Computed values

SiO2(101) (α-cristobalite, single SiOH: 4.9 nm⁻²), C atom (in C7H11HfO2; bonded to 3 H and C) of the adsorbed product of the step O-Hf(MeCp)2(OMe)* + H2O → O-Hf(MeCp)(OH)(OMe)* + MeCpH (earlier: Hf(MeCp)2Me(OMe) binds at O-H and loses Me as CH4), coverage 0.61 per nm²; r2SCAN ΔSCF on r2SCAN+rVV10 geometries (remark: its lab check passed, but had no case like this; the product may have lower forms); C 1s core-electron binding energy (CEBE) from the adsorbate-free substrate's vacuum level on a scale anchored to one measured line: 290.65 eV